(11-20) CdS surface [R3m], t<sub>film</sub> = 8.2 Å | PBEsol | E<sub>surf</sub> 0.40 J/m²
Al<sub>5</sub>Co<sub>2</sub>Rh<sub>2</sub>Ru [Cm] | PBEsol | computed energy band gap 0.00 eV
CaO<sub>2</sub> [C2/c] | HSE06 | lattice parameter a 7.106 Å | cell length b 3.566 Å | lattice constant c 6.687 Å | density 3.220 g/cm^3 | average nearest-neighbor distance 1.775 Å | β angle of the conventional unit cell 118.7 degrees; vs lab value: CaO2 (I4/mmm): density = 3.23 g/cm³
CuGeP2 [I-42d] | r2SCAN+D3(BJ) | enthalpy of formation -0.07 eV atom⁻¹